Computed values

We ran HSE06 with spin-orbit coupling on Rb$_{4}$Sr$_{3}$Bi(CO$_{3}$)$_{4}$SF$_{3}$ in Pmm2, #25 and found that its spin splitting at the conduction edge in HSE06 is 648 meV, its linear coefficient of the conduction edge's spin splitting in HSE06 is 7.15 eV Å, its share of Rashba's pattern in the conduction edge's spins in HSE06 is 50 %, its share of the conduction edge's spins on one axis in HSE06 is 100 %, its overall share of the conduction edge's spins on one axis in HSE06 is 100 % and its excess of the least direct gap over the band gap with spin-orbit coupling in HSE06 is 0.04 eV.